Simulation summary

At the DFT (PBEsol) level, a neutral Bi vacancy in MgIn2Bi [P4/mmm] (32-atom cell, from the pure elements) shows a ΔE$_f$ of 1.03 eV. At the DFT-LDA level, BaAu4Bi [F-43m] shows a DOS near E$_F$ (about ±0.4 eV) of 0.338 states/eV per atom. At the HSE06 hybrid DFT level, ordered Fe$_5$Ga$_{0.5}$Al$_{2.5}$ [C2] (remark: doubtful: the cell's symmetry or starting geometry may have kept it from a lower structure) shows a DOS near E$_F$ (about ±0.4 eV) of 0.359 states/eV per atom, a spin polarization around the Fermi energy of -38.56 % and a maximum spin magnetic moment on a single atom of 2.975 Bohr magnetons. At the HSE06 hybrid DFT level, Au$_5$Pd$_6$Fe(010) surface [Cmmm] (slab thickness = 17.9 Å) shows a calculated E$_g$ of 0.00 eV. According to HSE06 hybrid DFT, Fe$_3$RuTa$_2$(10-10) surface [P6$_3$/mmc] (slab thickness = 4.1 Å) has a calculated E$_g$ of 0.00 eV. At the HSE06 hybrid DFT level, the (11-20) surface of PbS [P63/mmc] (8.1 Å film) shows a calculated minimum direct band gap of 1.633 eV. Experimentally, bulk PbS (rocksalt, Fm-3m) has a smallest direct gap of 0.41 eV (300 K). According to r2SCAN meta-GGA, the (010) surface of RaAg2SnSe4 [I222] (11.3 Å film) has a surface energy of 0.25 J/m^2. At the HSE06 hybrid DFT level, substitutional S on the As site ($\mathrm{S_{As}}$) in CaSr$_2$NAs [Imma] (1 of 6 replaced) (remark: doubtful) shows a cell spin magnetic moment of 0.500 Bohr magnetons and a maximum spin magnetic moment on a single atom of 0.011 Bohr magnetons. At the DFT (PBEsol) level, a (10-10) film of RuCoCu (about 9 Å thick, with Pt for the outermost Cu) shows a magnetic moment of 0.56 Bohr magnetons per atom. At the OFR2 level, Al$_3$Ag(100) surface [Pmmn] (slab thickness = 7.3 Å) (remark: doubtful: it includes the strain energy of another functional's geometry) shows a surface energy of 0.94 J/m^2. At the TASK level, the (010) surface of Mg2GeO4 [Pbam] (9.0 Å film) shows an E$_{vac}$ − E$_{CBM}$ of 1.25 eV. According to HSE06 hybrid DFT, Zn$_4$Sr$_2$Ba(100) surface [Immm] (slab thickness = 6.6 Å) has a calculated E$_g$ of 0.00 eV. At the rSCAN level, substitutional Ag on the Au site ($\mathrm{Ag_{Au}}$) in NiAuSb [F-43m] (1 of 8 replaced) (remark: doubtful: it includes the strain energy of another functional's geometry) shows an energy of substitution of 0.13 eV. At the DFT (PBEsol) level, NiZrGe(010) surface [Pnma] (slab thickness = 7.7 Å) shows a vacuum work function of 4.32 eV. According to MACE-MPA-0 (machine-learned potential), substitutional Fe on the Mn site ($\mathrm{Fe_{Mn}}$) in Cu$_2$NiMn [I4/mmm] (1 of 9 replaced) has an energy of substitution of 0.48 eV. According to HISS, substitutional Cl on the O site ($\mathrm{Cl_{O}}$) in SnGdO [P4/nmm] (1 of 8 replaced) (remark: doubtful) has a cell spin magnetic moment of 56.07 Bohr magnetons.